Computed values

IrPt in #12, pressurized to 2 GPa by DFT (PBE) -> computed band gap 0.00 eV
cubic perovskite potassium niobium oxide by rev-vdW-DF2 -> computed band gap 1.43 eV